Calculated properties

Q: What does r2SCAN give for CsSbSe2 in P21/c?
A: The total magnetic moment per atom is 0.00 Bohr magnetons per atom.

Task: estimate the r2SCAN result for Heusler SnTiRu₂.
Answer: shear modulus 123 GPa and Young's modulus 312 GPa

Q: What does r2SCAN give for YLa₃O₆ in R3̄?
A: The single-particle level of the hole polaron measured from the VBM is 1.23 eV and the stabilisation energy of the self-trapped hole relative to the delocalised hole is 0.516 eV.

Q: What does RPBE give for chalcopyrite SnMgSb₂ (compare: mixture)?
A: The V_0 (RPBE) is 36.96 Å³ per atom and the RPBE formation energy is -0.167 eV per atom.

Task: estimate the r²SCAN+rVV10 result for Ta2Te3 in C2/m.
Answer: K_0 43 GPa

Task: estimate the the study of a molecule's splitting in DFT (r²SCAN, on a path from the gas that only a learned potential relaxed) result for the Pt₄CeCa₃ (1 0 0) surface in I4/mmm (remark: on (100)).
Answer: H₂S dissociation barrier starting from the gas-phase molecule at the r2SCAN level 0.00 eV

Q: What does r²SCAN+rVV10 give for Ni₇Fe₅ in P4/mmm?
A: The largest atom-resolved magnetic moment is 3.12 μ_B, the μ_0M_s is 1.72 T, the Fermi-level spin polarization magnitude is 47 % and the E(lowest non-FM order) − E(FM) is 46 meV per magnetic atom.

Task: estimate the LDA result for Nb₁₀C₇ in C2/m.
Answer: theoretical density 7.91 g/cc, signed distance to the hull of all other phases (positive above) 43 meV atom⁻¹ and DOS at E_F 0.36 per eV per atom

Task: estimate the r²SCAN+rVV10 result for ScGe₃Te₆ in P2₁/m.
Answer: shear modulus 14 GPa and Young's modulus 36 GPa

Q: What does the study of a defect (r²SCAN, against HSE06's band edges) give for an O interstitial (Oᵢ) in Ta₂MgN₃ in P6₃/mcm?
A: The defect formation energy E_f (E_F at midgap, most favorable chemical potentials) is 4.57 eV and the ΔE_f of the interstitial (E_F at mid-gap, μ of the pure element) is 0.59 eV.

Q: What does HSE06 give for LiScBr4 in P2/c?
A: The computed energy band gap is 4.23 eV.

Q: What does r2SCAN give for TaBiO₄ in P1̄?
A: The K_0 is 102 GPa.

Task: estimate the r2SCAN result for the ordered CuBSe₀.₅S₁.₅ (3 0 1̄) surface in C2.
Answer: γ_surf 0.41 J m-2

Task: estimate the r2SCAN result for Al₅Mn₃ in I4/mmm.
Answer: largest atom-resolved magnetic moment 3.16 μ_B, μ_0M_s 0.29 T, Fermi-level spin polarization magnitude 24 % and E(lowest non-FM order) − E(FM) -41 meV per magnetic atom

Q: What does r²SCAN+rVV10 give for the (100) surface of PbPo in Fm-3m (against: InP)?
A: The ionisation energy I at the semilocal level is 4.77 eV and the semilocal EA is 4.19 eV.

Task: estimate the HSE06 result for a neutral Te vacancy in Cu3TaTeS3 in R3m (Te-rich).
Answer: ΔE_f 3.44 eV

Q: What does r2SCAN give for Hf3ZrN2 in Pm?
A: The ΔH_f is -1.36 eV per atom.

Task: estimate the r2SCAN result for Pt₃Fe₁₃ in Amm2.
Answer: average volume per atom 12.7 Å³ per atom

Task: estimate the r2SCAN result for the (111) surface of MgCr2S4 in Fd-3m.
Answer: γ_surf 1.13 J m-2

Task: estimate the r²SCANh result for Ag₄Ga₃SbS₈O₃₂ in C2/m.
Answer: ΔH_f -1.39 eV per atom

Task: estimate the HSE06 result for Co₁₀Sr₁₂O₂₇ in P1.
Answer: computed energy band gap 1.91 eV

Task: estimate the HSE06 result for AlBiTeCl₄ in I4̄.
Answer: computed smallest direct band-gap energy E_g,dir 2.88 eV and computed E_g^SOC 1.40 eV

Task: estimate the r2SCAN result for Ir₃La₇ in P6₃mc.
Answer: K_0 51 GPa

Q: What does r2SCAN give for RuSn₃Ti₁₆O₄₀ in P1?
A: The total magnetic moment per atom is 0.00 Bohr magnetons per atom.